Calculated properties

Al(N(CH3)2)(EtCp) adsorbed on Al/Ir-terminated IrAl(110) | rev-vdW-DF2 | shortest Al–Ir bond length between adsorbate and surface: 2.50 Å | shortest bond from adsorbate Al to surface Al: 2.56 Å | shortest C–Ir bond length between adsorbate and surface: 2.22 Å | shortest C–Al bond length between adsorbate and surface: 2.30 Å | r_max(C–C), adsorbate-internal bonds: 1.53 Å | d(Al–C) in the adsorbate: 2.17 Å